First-principles data

| Compound | Space group | Case | Method | Remark | Result |
|---|---|---|---|---|---|
| Ir4NbSn7 | Amm2 | middle impurity pair | AM05 | - | density of states within about 0.4 eV of the Fermi level 0.398 states/eV per atom |
| ScPS4 | - | Pb substituting for Sc in a sheet, 1 in 6 | r2SCAN+rVV10 | - | electron affinity 6.3 eV |
| AgCoCl3 | Cmc21 | - | PBEsol+DMFT | not the ground state | largest lasting moment of a d shell in the paramagnet 2.888 μB; largest instantaneous moment of a d shell 2.908 μB |
| RbCl2F | Cm | (010) surface, 4.6 Å film | r²SCAN | - | electron affinity 3.4 eV |
| PdAgF4 | C2/m | (100)-oriented surface, 10.7 Å slab | GGA-PBEsol | - | work function 6.4 eV |
| Ti3VO8 | Immm | (010)-oriented surface, 9.7 Å slab | rMS-RPBEl | - | magnetic moment 0.1 μB per atom |
| HfZrTaTeSe5 | Cm | - | LDA | doubtful: it includes the strain energy of another functional's geometry | formation energy -1.0 eV per atom |
| LaCoSb2 | P4/nmm | (100) surface, 10.9 Å film | PET-OMat-S (machine-learned potential) | - | surface energy 0.7 J/m² |
| MgBeSnPbP4 | I-4 | - | GGA-PBEsol | - | transverse speed of sound in a polycrystal 2.698 km/s; elastic Debye temperature 316.8 K |
| Ca3Au8Si3 | P-1 | Ag_Au (site 4 of 4), 1/16 substitution | OFR2 | doubtful: it includes the strain energy of another functional's geometry | substitution energy 0.2 eV |
| TaMo4S10 | Cm | neutral S vacancy (site 5 of 10), 30-atom cell | r2SCAN+SOC | - | density of states within about 0.4 eV of the Fermi level 0.235 states/eV per atom |
| Ag7Al | I4/mmm | - | r²SCAN | - | lattice constant a 4.095 Å; lattice constant c 16.19 Å; density 9.569 g/cm³; mean distance to the nearest neighbour 2.858 Å; shortest distance between two atoms 2.846 Å |
| Ga3AlNAs3 | Pm | neutral Al_Ga (site 3 of 3), relative to the pure elements, supercell of 32 atoms | LDA | doubtful: it includes the strain energy of another functional's geometry | formation energy -0.7 eV |
| TaMoS3Te | P2/m | - | LDA | - | density of states within about 0.4 eV of the Fermi level 0.488 states/eV per atom |
| ordered TiTa0.5Nb0.5C2 | P4mm | (110)-oriented surface, 11.0 Å slab | HSE | - | theoretical band gap 0.0 eV |
| Li2MnF5 | P-1 | - | HSE12 | - | theoretical widest gap near the Fermi level 5.266 eV; theoretical gap between filled and empty levels 5.266 eV; largest spin moment on one atom 3.475 μB |